Simulation summary

HSE06-D3(BJ)//r2SCAN+rVV10 with a ωB97M-V cluster correction gives the etch step (*O)3Si(OH) + HF(g) → (*O)2SiF(OH) + *OH (HF breaking the Si-O back bond) on amorphous SiO2 with a surface concentration of 1.4 free –OH sites/nm² (Si center with Si-O distances of 1.62, 1.63, 1.65 and 1.66 Å before reaction, 1.66 Å bond cleaved, 1.45 nm² simulation cell) (remark: r2SCAN+rVV10 missed its lab check on barriers; one patch of a glass that a learned potential made; one site of one small amorphous model; the surface is metastable, as it has a lower form) an energy barrier from the adsorbed reactants to the transition state of 0.84 eV. HSE06-D3(BJ)//r2SCAN+rVV10 gives the etch step (*Ge)GeCl3 + *Ge-Cl → *Ge-*Ge + GeCl4(g), where the two that stay were already bonded before the step (GeCl4 leaving, with a neighbour's Cl; once the site has reacted with 2 HCl) on Ge(111), with one Cl on each top Ge atom (1.25 nm² cell) (remark: r2SCAN+rVV10 missed its lab check on barriers; includes the strain of a crowded layer; its electronic state is in doubt) a forward activation energy of 0.47 eV and an overall barrier including desorption (largest rise from any state to a later one) of 0.68 eV.